- a-Si3N4 surface at coverages of 4.3 nm⁻² for NH2 and 4.3 nm⁻² for NH, C atom (bonded to 3 H and C; one of 2 alike) of intact adsorbed AlMe2(OiPr), adsorption density 0.86 nm⁻²: r²SCAN on r²SCAN+rVV10 geometries (remark: one small patch, and a learned potential made the glass; the surface is metastable, as it has a lower form) ground-state Bader charge of C -0.01 e, C Bader charge (core-hole state, incl. hole charge) -1.10 e, adsorbate's uptake of Bader electrons in response to core ionisation (overstates the charge transfer) 0.08, spread of the C 1s initial-state shifts across like atoms (highest minus lowest) 0.18 eV
- α-cristobalite SiO2(101) surface with 4.9 single silanol groups per nm², C atom (in a molecule with no bond to the surface; bonded to 3 H and O) of intact adsorbed Hf(MeCp)2Me(OMe), adsorption density 0.61 nm⁻²: r²SCAN on r²SCAN+rVV10 geometries ground-state Bader charge of C 0.52 e, C Bader charge (core-hole state, incl. hole charge) -0.58 e, adsorbate's uptake of Bader electrons in response to core ionisation (overstates the charge transfer) 0.05
- Ru(0001) slab with an ordered (2×2) overlayer of O adatoms in threefold hcp positions (¼ monolayer), C atom (in C2H6Al; bonded to 3 H and Al) of reacted AlMe3 (split into C2H6Al (on O and Ru) and CH3 (on Ru)), adsorption density 0.99 nm⁻²: r²SCAN on r²SCAN+rVV10 geometries (remark: other products may be lower) ground-state Bader charge of C -0.74 e, C Bader charge (core-hole state, incl. hole charge) -1.35 e, adsorbate's uptake of Bader electrons in response to core ionisation (overstates the charge transfer) 0.45
- bare RuAl(110) surface, C atom (in CO; bonded to O, and to 2 Ru and Al of the surface) of reacted Mo(CO)6 (split into C5MoO5 (on Al and Ru) and CO (on Al and Ru)), adsorption density 1.00 nm⁻²: r²SCAN on r²SCAN+rVV10 geometries (remark: other products may be lower) ground-state Bader charge of C 0.53 e, C Bader charge (core-hole state, incl. hole charge) -0.12 e, adsorbate's uptake of Bader electrons in response to core ionisation (overstates the charge transfer) 1.11
- hydroxylated α-Al2O3(0001) slab carrying 15.3 bridging OH groups per square nanometer of surface, C atom (in CH4Al; bonded to 3 H and Al) of reacted AlMe (turned into CH4Al (with H from the slab, on O)), adsorption density 0.73 nm⁻²: r²SCAN on r²SCAN+rVV10 geometries (remark: other products may be lower) ground-state Bader charge of C -0.70 e, C Bader charge (core-hole state, incl. hole charge) -1.34 e, adsorbate's uptake of Bader electrons in response to core ionisation (overstates the charge transfer) 0.11
- bare TiN(100) surface, C atom (in C6H18N3Sn; bonded to 3 H and N; one of 6 alike) of reacted Sn(NMe2)4 (split into C6H18N3Sn (on Ti) and C2H6N (on Ti)), adsorption density 0.86 nm⁻²: r²SCAN on r²SCAN+rVV10 geometries (remark: other products may be lower; the hole is probably overscreened in this small cell) C Bader charge (core-hole state, incl. hole charge) -0.84 e, adsorbate's uptake of Bader electrons in response to core ionisation (overstates the charge transfer) 0.48
- Si-terminated bare CoSi2(111) surface (outermost trilayer Si-Co-Si), C atom (in C2H5Zn; bonded to 2 H, C and Zn) of reacted ZnEt2 (split into C2H5Zn (on Co and Si) and C2H5 (on Si)), adsorption density 0.91 nm⁻²: r²SCAN on r²SCAN+rVV10 geometries (remark: other products may be lower) ground-state Bader charge of C -0.23 e, C Bader charge (core-hole state, incl. hole charge) -1.13 e, adsorbate's uptake of Bader electrons in response to core ionisation (overstates the charge transfer) 0.56
- hydrogen-passivated Si0.5Ge0.5(100)-2×1 surface (one H on each dimer atom), C atom (in C4H10Al; bonded to 2 H, C and Al; one of 2 alike) of reacted AlEt3 (split into C4H10Al (on Ge) and C2H5 (on Si)), adsorption density 0.82 nm⁻²: r²SCAN on r²SCAN+rVV10 geometries (remark: one random arrangement of the alloy; other products may be lower) ground-state Bader charge of C -0.66 e, C Bader charge (core-hole state, incl. hole charge) -1.35 e, adsorbate's uptake of Bader electrons in response to core ionisation (overstates the charge transfer) 0.21
- 4H-SiC (space group P63mc), B on C's site next to interstitial C, 4H polytype, charge -1, on the C site with 4 Si at 1.89 Å: r2SCAN ⟨q_Bader⟩ over 2 C atoms at 3.0 Å from the defect centre -2.71 e, Bader charge on a single C atom at 3.1 Å from the defect centre -2.76 e, ⟨q_Bader⟩ over 2 C atoms at 3.2 Å from the defect centre -2.75 e, Bader charge on a single C atom at 3.3 Å from the defect centre -2.75 e, ⟨q_Bader⟩ over 2 C atoms at 3.5 Å from the defect centre -2.73 e, Bader charge on a single C atom at 4.6 Å from the defect centre -2.65 e
- 0.5 ML O(3-fold hollow)/Mo(110)-(2×1), C atom (in C6H15O3Si; bonded to 3 H and C; one of 3 alike) of reacted Si(OEt)4 (split into C6H15O3Si (on Mo and O) and C2H5O (on Mo)), adsorption density 0.89 nm⁻²: r²SCAN on r²SCAN+rVV10 geometries (remark: other products may be lower) ground-state Bader charge of C 0.01 e, spread of the C 1s initial-state shifts across like atoms (highest minus lowest) 0.34 eV
- AlN(0001) with three NH2 and one NH3 per four outermost Al atoms, one on each, C atom (in C4HF5; bonded to F and 2 C, and to N of the surface) of reacted hexafluorobutadiene (split into C4HF5 (with H from the slab, on N) and F (with no bond to the surface)), adsorption density 1.00 nm⁻²: r²SCAN on r²SCAN+rVV10 geometries (remark: the slab has an unscreened polarization field; other products may be lower) ground-state Bader charge of C 0.96 e, C Bader charge (core-hole state, incl. hole charge) -0.12 e, adsorbate's uptake of Bader electrons in response to core ionisation (overstates the charge transfer) 0.90
- non-crystalline InGaZnO4 carrying 6.9 OH per nm² of surface, C atom (in a molecule with no bond to the surface; bonded to 3 H and Si; one of 6 alike) of intact adsorbed SiMe3(NHSiMe3), adsorption density 0.86 nm⁻²: r²SCAN on r²SCAN+rVV10 geometries (remark: one small patch, and a learned potential made the glass; the surface is metastable, as it has a lower form) ground-state Bader charge of C -0.74 e, C Bader charge (core-hole state, incl. hole charge) -1.40 e, adsorbate's uptake of Bader electrons in response to core ionisation (overstates the charge transfer) 0.08, spread of the C 1s initial-state shifts across like atoms (highest minus lowest) 0.31 eV
- Si(100)-(2×1) with the dangling bond of every dimer atom saturated by one H, C atom (in CH3; bonded to 3 H, and to Si of the surface) of reacted GaMe3 (split into C2H6Ga (on Si) and CH3 (on Si)), adsorption density 0.85 nm⁻²: r²SCAN on r²SCAN+rVV10 geometries (remark: other products may be lower) ground-state Bader charge of C -0.73 e, C Bader charge (core-hole state, incl. hole charge) -1.41 e, adsorbate's uptake of Bader electrons in response to core ionisation (overstates the charge transfer) 0.30
- gaseous pentaethoxoniobium (Nb(OEt)5), C atom (bonded to 2 H, O and C; one of 5 alike), isolated molecule: r²SCAN on r²SCAN+rVV10 geometries ground-state Bader charge of C 0.55 e, C Bader charge (core-hole state, incl. hole charge) -0.55 e, spread of the C 1s initial-state shifts across like atoms (highest minus lowest) 0.09 eV
- amorphous HfO2 with 6.7 OH per nm², C atom (bonded to 3 H and C; one of 2 alike) of intact adsorbed AlMe2(OiPr), coverage 0.84 per nm²: r²SCAN on r²SCAN+rVV10 geometries (remark: one small patch, and a learned potential made the glass) ground-state Bader charge of C 0.00 e, C Bader charge (core-hole state, incl. hole charge) -1.09 e, adsorbate's uptake of Bader electrons in response to core ionisation (overstates the charge transfer) 0.11, spread of the C 1s initial-state shifts across like atoms (highest minus lowest) 0.09 eV
- pristine Rh(111), C atom (bonded to 3 F and C; C-F 1.34 to 1.35 Å, C-C 1.52 Å) of intact adsorbed hexafluoroacetylacetone (enol), adsorption density 1.01 nm⁻²: r²SCAN on r²SCAN+rVV10 geometries ground-state Bader charge of C 1.83 e, C Bader charge (core-hole state, incl. hole charge) 0.84 e, adsorbate's uptake of Bader electrons in response to core ionisation (overstates the charge transfer) 0.66
- clean (001) face of TiSi2 in the C54 structure, C atom (bonded to 3 F and C; C-F 1.32 to 1.41 Å, C-C 1.52 Å) of intact adsorbed hexafluoroacetylacetone (enol), adsorption density 0.64 nm⁻²: r²SCAN on r²SCAN+rVV10 geometries (remark: the thin slab distorts; the surface is metastable, as it has a lower form) ground-state Bader charge of C 1.75 e, C Bader charge (core-hole state, incl. hole charge) 0.74 e, adsorbate's uptake of Bader electrons in response to core ionisation (overstates the charge transfer) 0.69
- hydroxyl-covered wurtzite-type ZnO(0001) bearing 5.6 bridge-bonded OH groups per square nanometer, C atom (in C2H6GaO; bonded to 2 H, C and Ga) of the adsorbed product of the step O-GaEt2* + H2O → O-GaEt(OH)* + C2H6 (earlier: GaEt3 binds at O-H and loses Et as C2H6), adsorption density 0.92 nm⁻²: r²SCAN on r²SCAN+rVV10 geometries (remark: the slab has an unscreened polarization field; the product may have lower forms) ground-state Bader charge of C -0.35 e, C Bader charge (core-hole state, incl. hole charge) -1.16 e, adsorbate's uptake of Bader electrons in response to core ionisation (overstates the charge transfer) 0.22
- monoclinic Ga2O3, nearest-neighbor C_O–F_O pair, charge -1, on the O site with 4 Ga at 1.87 to 2.07 Å and the O site with 3 Ga at 1.84 to 1.94 Å, atom: C with 4 Ga at 1.89 to 1.94 Å, part of the defect: r2SCAN ground-state Bader charge of C -1.50 e
- pristine W(110), C atom (bonded to H and 2 C, and to 2 W of the surface; C-C 1.49 to 1.50 Å, C-surface W 2.23 to 2.48 Å; one of 2 alike) of intact adsorbed RuCp2, adsorption density 0.88 nm⁻²: r²SCAN on r²SCAN+rVV10 geometries (remark: partly dissociated, with a bond stretched by over 18%) ground-state Bader charge of C -0.35 e, C Bader charge (core-hole state, incl. hole charge) -1.20 e, adsorbate's uptake of Bader electrons in response to core ionisation (overstates the charge transfer) 0.81, spread of the C 1s initial-state shifts across like atoms (highest minus lowest) 0.24 eV